- NiZr2As2 (P6_3/mmc): DFT-PBEsol D(E) averaged from about 0.4 eV below to about 0.4 eV above EF 0.245 states/eV per atom
- ZrSnSSe3 (Cm), sheet, 2 layers: HSE06@PBE (remark: doubtful) ionization potential (IP) 6.43 eV
- titanium(IV) oxide, (001)-oriented film, about 9 Å thick, with S for the outermost O: PW91 electron affinity (EA) 5.22 eV
- Mg2Cd4S3Se3 (P-3m1), S-site As (As_S) (next to 6 Mg), 1 in 9: vdW-DF-C09 (remark: doubtful) D(E) averaged from about 0.4 eV below to about 0.4 eV above EF 0.180 states/eV per atom
- Ga3AsSb2 (P3m1), As-site Te (Te_As), 1 in 4: DFT-PBE lattice constant a 4.347 Å, unit cell dimension c 10.59 Å, average bond length at the dopant site (4 nearest neighbors) 2.803 Å, volume change per atom 3.354 %
- PtNi(10-10) surface (R-3m), 3.9 Å film: DFT-PBE net magnetization 0.58 μB per atom
- B2 nickel monoaluminide, Al-site Ga (Ga_Al), 12.5% Ga: DFT-PBEsol D(E) averaged from about 0.4 eV below to about 0.4 eV above EF 0.452 states/eV per atom
- SnTe5, two-dimensional crystal: DFT-r2SCAN D(E) averaged from about 0.4 eV below to about 0.4 eV above EF 0.359 states/eV per atom
- rock-salt SnSb (Fm-3m), (110) surface, 4.3 Å film: DFT-PBE work function φ 4.75 eV
- Be2MgPN (C2/m): PET-OMAD-S (machine-learned potential) average volume per atom 10.7 Å³/atom
- body-centered cubic elemental potassium(111) surface, 7.6 Å film: DFT-PBE surface energy per unit area 0.14 J/m^2; vs measured: K (bcc, Im-3m): mean surface energy = 0.149 J/m²
- MoN (P63/mmc), neutral Mo vacancy (site 1 of 2), under -0.8% of biaxial strain in the (0001) plane, 32-atom cell: DFT-r2SCAN D(E) averaged from about 0.4 eV below to about 0.4 eV above EF 0.337 states/eV per atom
- Ga4PAs3 (R3m), (11-20) surface, 8.0 Å film: DFT-PBE electron affinity (EA) 3.93 eV
- La4As3N (Pm-3m): MACE-MPA-0 (machine-learned potential) formation energy from the elements -1.28 eV atom⁻¹
- ordered GaSe0.5S0.5 (R3m), two-dimensional crystal, 2 layers: DFT-PBE (remark: doubtful) ionization potential (IP) 5.18 eV
- Si5C3Ge2(100) surface (C2), 3.8 Å film: DFT-PBEsol (remark: doubtful: the cells may differ in a second way, such as a distortion that only some of them made, so their differences needn't come from the stated change) surface energy per unit area 1.63 J/m^2